Computed values

orthorhombic BaLaGaO4 (P2_12_12_1, no. 19) / HSE06@PBE / calculated width of the largest electronic gap close to EF 5.520 eV / calculated highest occupied to lowest unoccupied eigenvalue gap 5.520 eV
orthorhombic Sb4Se5S (Pmn2_1, no. 31), nanosheet, 2 layers / HSE06@PBE / electron affinity 4.05 eV